First-principles data

compound & symmetry & case & functional & remark & result \\
\hline
β-Si$_{3}$N$_{4}$ (0001) with surface densities of 6.0 nm⁻² for NH$_{2}$ and 6.0 nm⁻² for NH & - & C atom (bonded to H, O and 2 C; one of 4 alike) of intact adsorbed Ti(OiPr)4, adsorbed at an areal density of 0.67/nm² & r2SCAN on r2SCAN+rVV10 geometries & - & Bader charge of C (ground state) 0.58 e; Bader charge of C (with the core hole, counting its charge) -0.54 e; adsorbate's gain of Bader electrons with the core hole (which overstates the charge transfer) 0.08; range of the initial-state C 1s shifts over the like atoms (highest less lowest) 0.21 eV \\
bare amorphous InGaZnO$_{4}$ substrate & - & C atom (bonded to H, 2 C and Co; one of 5 alike) of intact adsorbed CoCp(CO)2, adsorbed at an areal density of 0.86/nm² & r2SCAN on r2SCAN+rVV10 geometries & one small patch, and a learned potential made the glass; a bond of the surface opens & Bader charge of C (ground state) -0.08 e; Bader charge of C (with the core hole, counting its charge) -1.20 e; adsorbate's gain of Bader electrons with the core hole (which overstates the charge transfer) 0.27; range of the initial-state C 1s shifts over the like atoms (highest less lowest) 0.12 eV \\
bare Cu(111) & - & C atom (bonded to 3 H and S) of intact adsorbed MeSO3H, coverage 1.14 per nm² & r2SCAN on r2SCAN+rVV10 geometries & - & Bader charge of C (ground state) -0.22 e; Bader charge of C (with the core hole, counting its charge) -1.20 e; adsorbate's gain of Bader electrons with the core hole (which overstates the charge transfer) 0.34 \\
α-cristobalite SiO2(101) with 4.9 single silanols per nm² & - & C atom (in C7H12HfNS; bonded to H, 2 C and Hf; one of 5 alike) of the adsorbed product of the step O-Hf(C5H5)(NMe2)2* + H2S → O-Hf(C5H5)(NMe2)(SH)* + HNMe2 (earlier: HfCp(NMe2)3 binds at O-H and loses NMe2 as HNMe2), coverage 0.61 per nm² & r2SCAN on r2SCAN+rVV10 geometries & the product may have lower forms & Bader charge of C (ground state) -0.13 e; Bader charge of C (with the core hole, counting its charge) -1.28 e; adsorbate's gain of Bader electrons with the core hole (which overstates the charge transfer) 0.11; range of the initial-state C 1s shifts over the like atoms (highest less lowest) 0.12 eV \\
Al(111) (clean surface) & - & C atom (in C2H6N; bonded to 3 H and N; one of 2 alike) of the adsorbed product of the step Hf(NMe2)4 → Hf(NMe2)3* + NMe2*, adsorbed at an areal density of 0.91/nm² & r2SCAN on r2SCAN+rVV10 geometries & the product may have lower forms & Bader charge of C (ground state) 0.39 e; Bader charge of C (with the core hole, counting its charge) -0.74 e; adsorbate's gain of Bader electrons with the core hole (which overstates the charge transfer) 0.49 \\
bare Rh(111) & - & C atom (in CH3Zn; bonded to 3 H and Zn) of reacted ZnMe2 (split into CH3Zn (on Rh) and CH3 (on Rh)), coverage 1.01 per nm² & r2SCAN on r2SCAN+rVV10 geometries & other products may be lower & Bader charge of C (ground state) -0.40 e \\
hydroxyl-terminated α-Al$_{2}$O$_{3}$(0001) at a bridging OH coverage of 15.3 nm⁻² & - & C atom (bonded to 3 H and Ga; one of 3 alike) of intact adsorbed GaMe3, adsorbed at an areal density of 0.73/nm² & r2SCAN on r2SCAN+rVV10 geometries & - & Bader charge of C (ground state) -0.46 e; Bader charge of C (with the core hole, counting its charge) -1.23 e; adsorbate's gain of Bader electrons with the core hole (which overstates the charge transfer) 0.10; range of the initial-state C 1s shifts over the like atoms (highest less lowest) 0.10 eV \\
gaseous butanol (BuOH) & - & C atom (bonded to 3 H and C), isolated molecular species & r2SCAN on r2SCAN+rVV10 geometries & - & Bader charge of C (ground state) 0.09 e; Bader charge of C (with the core hole, counting its charge) -1.07 e \\
bare, unpassivated (001) surface of the C54 polymorph of TiSi$_{2}$ & - & C atom (bonded to H and 2 C; one of 4 alike) of intact adsorbed CoCp2, adsorbed at an areal density of 0.64/nm² & r2SCAN on r2SCAN+rVV10 geometries & the thin slab distorts; the surface is metastable, as it has a lower form; partly dissociated, with a bond stretched by over 18% & Bader charge of C (ground state) -0.07 e; range of the initial-state C 1s shifts over the like atoms (highest less lowest) 0.32 eV \\
clean (110) surface of RuAl & - & C atom (bonded to 3 H and O; C-O 1.42 Å; one of 3 alike) of intact adsorbed Ti(OMe)4, adsorbed at an areal density of 1.00/nm² & r2SCAN on r2SCAN+rVV10 geometries & - & Bader charge of C (ground state) 0.50 e; Bader charge of C (with the core hole, counting its charge) -0.60 e; adsorbate's gain of Bader electrons with the core hole (which overstates the charge transfer) 0.51; range of the initial-state C 1s shifts over the like atoms (highest less lowest) 0.07 eV \\
clean CoSi$_{2}$(111) with the surface stacking sequence Si/Co/Si & - & C atom (bonded to 2 H, and to Si and Co of the surface) of intact adsorbed CH2, adsorbed at an areal density of 0.91/nm² & r2SCAN on r2SCAN+rVV10 geometries & - & Bader charge of C (ground state) -0.91 e; Bader charge of C (with the core hole, counting its charge) -1.46 e; adsorbate's gain of Bader electrons with the core hole (which overstates the charge transfer) 0.77 \\
monoclinic ZrO$_{2}$(-111) hydroxylated to 4.5 bridged OH groups/nm² & - & C atom (in CH3O3S; bonded to 3 H and S) of reacted MeSO3H (split into CH3O3S (on Zr) and H (on O)), adsorbed at an areal density of 0.75/nm² & r2SCAN on r2SCAN+rVV10 geometries & other products may be lower & Bader charge of C (ground state) -0.17 e; Bader charge of C (with the core hole, counting its charge) -1.21 e; adsorbate's gain of Bader electrons with the core hole (which overstates the charge transfer) 0.12 \\
Ir(111) (clean surface) & - & C atom (bonded to 2 H and C, and to Ir of the surface) of intact adsorbed AlEt3, adsorbed at an areal density of 0.98/nm² & r2SCAN on r2SCAN+rVV10 geometries & partly dissociated, with a bond stretched by over 18% & Bader charge of C (ground state) -0.27 e; Bader charge of C (with the core hole, counting its charge) -1.12 e; adsorbate's gain of Bader electrons with the core hole (which overstates the charge transfer) 0.72 \\
bare Si$_{0.5}$Ge$_{0.5}$(100) in the p(2×2) buckled-dimer reconstruction & - & C atom (bonded to H and 2 C) of intact adsorbed hexafluoroacetylacetone (enol), adsorbed at an areal density of 0.82/nm² & r2SCAN on r2SCAN+rVV10 geometries & one random arrangement of the alloy & Bader charge of C (ground state) -0.06 e \\
monoclinic HfO$_{2}$(001) hydroxylated to 7.6 bridged OH groups/nm² & - & C atom (in C2H3O2; bonded to 2 O and C) of reacted acetic acid (split into C2H3O2 (on Hf) and H (on O)), adsorbed at an areal density of 0.95/nm² & r2SCAN on r2SCAN+rVV10 geometries & other products may be lower & Bader charge of C (ground state) 1.64 e \\
4H-SiC & P63mc & interstitial N next to interstitial N, 4H polytype, charge 0, on the C site with 4 Si at 1.89 Å & DFT-r2SCAN & - & Bader charge of C (one atom 2.7 Å from the defect's centre) -2.77 e; Bader charge of Si (one atom 2.7 Å from the defect's centre) 2.84 e; Bader charge of Si (one atom 2.8 Å from the defect's centre) 2.71 e; Bader charge of Si (one atom 3.1 Å from the defect's centre) 2.77 e; Bader charge of C (one atom 3.2 Å from the defect's centre) -2.75 e; Bader charge of Si (one atom 3.4 Å from the defect's centre) 2.77 e \\
β-Ga2O3 & C2/m & C on O's site, charge 0, on the O site with 3 Ga at 1.84 to 1.94 Å, atom: C with 1 O at 1.62 Å and 3 Ga at 1.94 to 1.97 Å, part of the defect & DFT-r2SCAN & - & Bader charge of C (ground state) -0.79 e \\
bare TiN(100) & - & C atom (bonded to N and 2 C; 4.2 Å above the adsorbate-free surface's top heavy atom) of intact adsorbed benzotriazole, coverage 0.86 per nm² & r2SCAN on r2SCAN+rVV10 geometries & - & Bader charge of C (ground state) 0.36 e \\
Co(0001) (clean surface) & - & C atom (in C2H6N; bonded to 3 H and N; one of 2 alike) of the adsorbed product of the step SiMe3* → SiMe2* + Me* (earlier: SiMe3(NMe2) dissociates at its bond to NMe2), adsorbed at an areal density of 1.19/nm² & r2SCAN on r2SCAN+rVV10 geometries & the product may have lower forms & Bader charge of C (ground state) 0.38 e; Bader charge of C (with the core hole, counting its charge) -0.77 e; adsorbate's gain of Bader electrons with the core hole (which overstates the charge transfer) 0.60 \\
Ru(0001) with 1 ML of H in fcc sites & - & C atom (in CHF2; bonded to H and 2 F, and to Ru of the surface) of reacted CF2 (turned into CHF2 (with H from the slab, on Ru)), adsorbed at an areal density of 0.99/nm² & r2SCAN on r2SCAN+rVV10 geometries & other products may be lower & Bader charge of C (ground state) 0.93 e; Bader charge of C (with the core hole, counting its charge) 0.22 e; adsorbate's gain of Bader electrons with the core hole (which overstates the charge transfer) 0.70 \\
bare Si(100) in the p(2×2) buckled-dimer reconstruction & - & C atom (in C6H16NSi; bonded to H, 2 C and N; one of 2 alike) of reacted SiH3(NiPr2) (split into C6H16NSi (on Si) and H (on Si)), adsorbed at an areal density of 0.85/nm² & r2SCAN on r2SCAN+rVV10 geometries & other products may be lower & Bader charge of C (ground state) 0.29 e; Bader charge of C (with the core hole, counting its charge) -0.77 e; adsorbate's gain of Bader electrons with the core hole (which overstates the charge transfer) 0.30; range of the initial-state C 1s shifts over the like atoms (highest less lowest) 0.24 eV \\
gaseous tris(dimethylamino)(methyl)silane (SiMe(NMe2)3) & - & C atom (bonded to 3 H and Si), isolated molecular species & r2SCAN on r2SCAN+rVV10 geometries & - & Bader charge of C (ground state) -0.66 e; Bader charge of C (with the core hole, counting its charge) -1.38 e \\
Mo(110) (clean surface) & - & C atom (bonded to H, 2 C and Ru; one of 3 alike) of intact adsorbed (2,4-dimethylpentadienyl)(ethylcyclopentadienyl)ruthenium, adsorbed at an areal density of 0.89/nm² & r2SCAN on r2SCAN+rVV10 geometries & partly dissociated, with a bond stretched by over 18% & Bader charge of C (ground state) -0.09 e; Bader charge of C (with the core hole, counting its charge) -1.17 e; adsorbate's gain of Bader electrons with the core hole (which overstates the charge transfer) 0.82; range of the initial-state C 1s shifts over the like atoms (highest less lowest) 0.20 eV \\
clean (10-10) surface of AlN & - & C atom (bonded to H and 2 C; C-C 1.38 to 1.39 Å; one of 2 alike) of intact adsorbed pyridine, adsorbed at an areal density of 1.08/nm² & r2SCAN on r2SCAN+rVV10 geometries & - & Bader charge of C (ground state) 0.01 e \\
gaseous tetraisopropoxotitanium (Ti(OiPr)4) & - & C atom (bonded to H, O and 2 C; one of 4 alike), isolated molecular species & r2SCAN on r2SCAN+rVV10 geometries & - & Bader charge of C (ground state) 0.60 e; Bader charge of C (with the core hole, counting its charge) -0.51 e; range of the initial-state C 1s shifts over the like atoms (highest less lowest) 0.30 eV \\
clean NiSi(010) (Pnma setting, b the shortest axis) & - & C atom (in CH3; bonded to 3 H, and to Si of the surface; one of 2 alike) of reacted InMe3 (split into CH3In (on Ni and Si) and 2 × CH3 (on Si)), adsorbed at an areal density of 0.89/nm² & r2SCAN on r2SCAN+rVV10 geometries & the thin slab distorts; the surface is metastable, as it has a lower form; other products may be lower & Bader charge of C (ground state) -0.73 e; Bader charge of C (with the core hole, counting its charge) -1.41 e; adsorbate's gain of Bader electrons with the core hole (which overstates the charge transfer) 0.44 \\
GaAs & F-43m & C on As's site at the intrinsic stacking fault on (111), charge -1 & r2SCAN (VASP) & - & Bader charge of C (on the site nearest the fault plane) -1.3 e; shortest C-Ga distance (on the site nearest the fault plane) 2.051 Å; displacement of C off its site (on the site nearest the fault plane) 0.01 Å; Bader charge of C (far from the fault) -1.3 e; shortest C-Ga distance (far from the fault) 2.050 Å; displacement of C off its site (far from the fault) 0.00 Å \\
gaseous 1-methoxy-2-methyl-2-propanol (Hmmp) & - & C atom (bonded to 3 H and O), isolated molecular species & r2SCAN on r2SCAN+rVV10 geometries & - & Bader charge of C (ground state) 0.53 e; Bader charge of C (with the core hole, counting its charge) -0.59 e \\
W(110) (clean surface) & - & C atom (in CO; bonded to O, and to 4 W of the surface) of reacted tricarbonyl(1,3-cyclohexadiene)ruthenium (split into C8H8O2Ru (on W) and CO (on W)), adsorbed at an areal density of 0.88/nm² & r2SCAN on r2SCAN+rVV10 geometries & other products may be lower & Bader charge of C (ground state) 0.07 e; Bader charge of C (with the core hole, counting its charge) -0.53 e; adsorbate's gain of Bader electrons with the core hole (which overstates the charge transfer) 1.09 \\